DFT results

formula; case; theory; remark; q(EF = E_VBM), 4H-SiC [e]; stable charge state at the CBM of 4H-SiC [e]
near-interface O_C defect in SiO2/4H-SiC(11-20); 2.5 Å into the 4H-SiC from interface 1; r²SCAN; "one site in one model; shallow levels aren't counted"; 1; 0.00